First-principles data

rock-salt magnesium monoxide by HSE06 -> d_O–Mg (6 nearest Mg) 2.10 Å, harmonic oxygen–magnesium stretch constant for the 6 closest magnesium atoms 1.3 eV/Å²